Computed values

HfTiN2 in P4/mmm, (110) slab, 8.8 Å slab by DFT (r2SCAN) => average DOS within approximately ±0.2 eV of the Fermi level 0.452 states/eV per atom
TiWN2 in P-6m2, (11-20) slab, 4.3 Å slab by DFT-PBEsol => average DOS within approximately ±0.2 eV of the Fermi level 0.784 states/eV per atom
FePtNi2 in Pmmm, (110) surface, 6.3 Å film by DFT (r2SCAN) => average DOS within approximately ±0.2 eV of the Fermi level 0.785 states/eV per atom, spin polarization ratio near the Fermi energy -64.50 %, maximum site-projected spin moment 3.238 Bohr magnetons
TiN, (001) slab, 18.9 Å slab by DFT-PBE => average DOS within approximately ±0.2 eV of the Fermi level 0.404 states/eV per atom
Pd by revPBE => average DOS within approximately ±0.2 eV of the Fermi level 2.236 states/eV per atom, average v_F 2.798 10⁵ m/s
ThCr2Si2-type BaPd2As2, (100) slab, 6.7 Å slab by DFT-PBE => average DOS within approximately ±0.2 eV of the Fermi level 0.530 states/eV per atom
Ta2NbN3 in Amm2, (010) surface, 4.4 Å film by DFT-PBE => average DOS within approximately ±0.2 eV of the Fermi level 0.952 states/eV per atom
EuCd2As2 in P-3m1 by DFT-PBEsol (remark: doubtful) => average DOS within approximately ±0.2 eV of the Fermi level 0.239 states/eV per atom, spin polarization ratio near the Fermi energy 85.03 %
GeSiC in P3m1, (11-20) slab, 8.3 Å slab by DFT-PBE => average DOS within approximately ±0.2 eV of the Fermi level 0.317 states/eV per atom
Nb4Ta2C3 in C2/m by DFT-PBE => average DOS within approximately ±0.2 eV of the Fermi level 0.334 states/eV per atom
Ge3C in P-6m2 by DFT (r2SCAN) => average DOS within approximately ±0.2 eV of the Fermi level 0.219 states/eV per atom
CoCu3 in Pmmm, (110) slab, 4.1 Å slab by BLYP => average DOS within approximately ±0.2 eV of the Fermi level 0.973 states/eV per atom, spin polarization ratio near the Fermi energy -67.51 %, maximum site-projected spin moment 1.694 Bohr magnetons
Zr2SiGe in Pmn2_1, (010) slab, 7.0 Å slab by optB88-vdW (remark: doubtful) => average DOS within approximately ±0.2 eV of the Fermi level 0.491 states/eV per atom
CdI2-type PtSe2 by PBE+D3(BJ) => average DOS within approximately ±0.2 eV of the Fermi level 0.233 states/eV per atom
TiSSe in P6_3mc by optB88-vdW => average DOS within approximately ±0.2 eV of the Fermi level 0.192 states/eV per atom
IrWO5 in Amm2 by DFT-PBE => average DOS within approximately ±0.2 eV of the Fermi level 0.253 states/eV per atom
AuSbTe2 in R3m, (11-20) slab, 6.2 Å slab by DFT-PBE => average DOS within approximately ±0.2 eV of the Fermi level 0.489 states/eV per atom
TiMo3C2N2 in P-3m1, (11-20) slab, 7.1 Å slab by DFT (LDA) => average DOS within approximately ±0.2 eV of the Fermi level 0.578 states/eV per atom
MgHgS2 in P4/mmm, (110) surface, 16.3 Å film by DFT-PBE => average DOS within approximately ±0.2 eV of the Fermi level 0.201 states/eV per atom
PaC2 in I4/mmm, (001) surface, 9.1 Å film by DFT (LDA) => average DOS within approximately ±0.2 eV of the Fermi level 0.839 states/eV per atom
Mn in Fm-3m, (111) surface, 18.2 Å film by DFT-PBEsol (remark: doubtful) => average DOS within approximately ±0.2 eV of the Fermi level 1.383 states/eV per atom
TaMo2SbN2 in P4mm by DFT-PBE => average DOS within approximately ±0.2 eV of the Fermi level 0.439 states/eV per atom
ScVSi4, (110)-oriented slab, thickness: approx. 8 Å, indexing: ordered cell by DFT-PBE => average DOS within approximately ±0.2 eV of the Fermi level 0.658 states/eV per atom
CaN2 in I4/mmm by DFT (LDA) => average DOS within approximately ±0.2 eV of the Fermi level 0.445 states/eV per atom, average v_F 5.531 10⁵ m/s